First-principles data

We ran PBE on BaSrNb6O12 (space group R3m) (remark: doubtful: it includes the strain energy of another functional's geometry) and found that its energy of mixing ΔE_mix (reference states: SrNb3O6 and BaNb3O6, both in space group R3m) is -4.292 meV atom⁻¹.